compound; case; functional; remark; result
Si(100)-(2×1):H with one H on each dimer atom; etch step (*Si)2(*SiH)SiCl + Cl2(g) → (*Si)2SiCl2 + *SiHCl (Cl2 breaking the Si-Si dimer bond), 1.18 nm² cell; transition-state theory on rev-vdW-DF2//r²SCAN+rVV10; "r2SCAN+rVV10 missed its lab check on barriers; a lower path may exist"; "log10 of the rate of crossing the barrier in s⁻¹ (from the gas at 1 Torr, per free site, 25 °C) 1.6; log10 of the rate of crossing the barrier in s⁻¹ (from the gas at 1 Torr, per free site, 250 °C) 2.1; log10 of the rate of crossing the barrier in s⁻¹ (from the gas at 1 Torr, per free site, 600 °C) 2.5; log10 of the rate constant of crossing the barrier in s⁻¹ (from the adsorbed state, 25 °C) 7.1; log10 of the rate constant of crossing the barrier in s⁻¹ (from the adsorbed state, 250 °C) 9.3; log10 of the rate constant of crossing the barrier in s⁻¹ (from the adsorbed state, 600 °C) 10.5"
amorphous SiO2 with 4.1 OH per nm²; etch step (*O)3Si(OH) + H3PO4(g) → (*O)2Si(OH)(OPO(OH)2) + *OH (H3PO4 breaking the Si-O back bond), at the Si that starts bonded to O at 1.59, O at 1.62, O at 1.64 and O at 1.65 Å, whose 1.65 Å bond breaks, 1.45 nm² cell; transition-state theory on HSE06-D3(BJ)//r²SCAN+rVV10; "r2SCAN+rVV10 missed its lab check on barriers; a higher saddle may lie on the way; one patch of a glass that a learned potential made; one site of one small amorphous model; the surface is metastable, as it has a lower form"; "log10 of the rate of crossing the barrier in s⁻¹ (from the gas at 1 Torr, per free site, 600 °C) 1.1; log10 of the rate constant of crossing the barrier in s⁻¹ (from the adsorbed state, 25 °C) -7.6; log10 of the rate constant of crossing the barrier in s⁻¹ (from the adsorbed state, 250 °C) 1.1; log10 of the rate constant of crossing the barrier in s⁻¹ (from the adsorbed state, 600 °C) 5.7"